DFT results

* amorphous SiO₂ with a surface OH concentration of 4.1 × 10¹⁴ cm⁻², etch step (*O)SiF3 + HF(g) + H2O(g) → *OH + H2O(g) + SiF4(g) (HF breaking the last Si-O back bond, with H2O as the proton's relay; once the site has reacted with 2 HF), initial bond lengths at one Si site: Si–F 1.56, 1.57, 1.57 Å, Si–O 1.60 Å, cell area 1.45 nm²: ωB97M-V//r²SCAN+rVV10 (remark: r2SCAN+rVV10 missed its lab check on barriers; a higher saddle may lie on the way; a lower path may exist; one patch of a glass that a learned potential made; one site of one small amorphous model; the saddle covers only a later part of the step; the saddle covers only part of the step; the surface is metastable, as it has a lower form) activation barrier (from the adsorbed state) 0.79 eV, transition-state energy (relative to the separated reactants) -0.32 eV, reverse barrier (from the adsorbed products) 0.49 eV, overall barrier (largest rise from any state to a later one, desorption included) 0.95 eV